Computed values

We ran r²SCAN on the (100) surface of CoFeN (cobalt iron nitride) (P4mm, #99) and found that its work function φ is 3.63 eV.

We ran r²SCAN on KTb$_3$Ni$_8$As$_8$ (potassium terbium nickel arsenide) (P4/mmm, #123) and found that its enthalpy of formation is -0.73 eV atom⁻¹.

When NaLi5O3 (P4/nmm) is calculated with r²SCAN, the shear modulus is 67 GPa and the Young's modulus E is 157 GPa.

We ran r²SCAN on Ba$_5$LaTh$_{25}$P$_{32}$ (barium lanthanum thorium phosphide) (P2/m, #10) and found that its K$_0$ is 90 GPa.

We ran r²SCAN on Pd12Cu3Ge4 (I-43d) and found that its magnetic moment is 0.00 μB/atom.

We ran r²SCAN on TiMoC$_2$ (titanium molybdenum carbide) (I4$_1$/amd, #141) and found that its enthalpy of formation is -0.50 eV atom⁻¹.

We ran derived from a search for surface states (r2SCAN) on Zn$_3$BeAl$_8$O$_{16}$ (zinc beryllium aluminum oxide) (P$\bar{4}$m2, #115) (remark: may differ on a face or cut of like energy) and found that its surface band gap as a percentage of the bulk gap at the semi-local level is 84 %.

We ran r²SCAN on interstitial hydrogen ($\mathrm{H_{i}}$) in Mn$_3$Al$_2$Si$_4$ (manganese aluminum silicide) (C222, #21) and found that its relaxation volume Ω$_{rel}$ of an interstitial hydrogen atom is 5.6 Å^3 and its difference in total cell magnetic moment (with minus without one interstitial H atom) is 0.62 Bohr magnetons.

When Sr$_9$Sn$_3$O$_2$ (strontium tin oxide) (P$\bar{3}$m1, #164) is calculated with r²SCAN, the magnetic moment is 0.00 μB/atom.

When UGe$_7$V$_8$O$_{32}$ (Fmm2, #42) is calculated with r2SCAN+U (remark: the magnetic order is undecided), the maximum on-site magnetic moment is 1.36 Bohr magnetons, the magnetisation μ$_{0M}$ is 0.24 T and the E(lowest non-FM order) − E(FM) is -1 meV per magnetic atom.

We ran r²SCAN on the (10$\bar{1}$3) surface of MgHfZr$_4$N$_6$ (magnesium hafnium zirconium nitride) (P$\bar{3}$m1, #164) and found that its surface energy is 1.73 J/m2.

We ran r²SCAN on CeTaC$_2$ (cerium tantalum carbide) (Pnma, #62) and found that its shear modulus is 111 GPa and its Young's modulus E is 279 GPa.